DFT results

Al4C4Si (P63mc, No. 186), neutral aluminum-site vacancy, Al-rich growth conditions by r2SCAN → formation energy 3.93 eV
strontium aluminum sulfide (SrAl2S4) (Cccm, No. 66) by r2SCAN → density 2.70 g/cm³, energy above competing phases 9 meV/atom, cohesive energy 4.66 eV/atom